Within r2SCAN meta-GGA, the (101) surface of YSc2Pd3 (P4/mmm) (9.4 Å film) is found to have a density of states N(E) averaged over approximately EF ± 0.2 eV of 0.624 states/eV per atom.

Within r2SCAN+SOC, the (311) surface of Au (Im-3m) (12.2 Å film) is found to have a density of states N(E) averaged over approximately EF ± 0.2 eV of 0.282 states/eV per atom.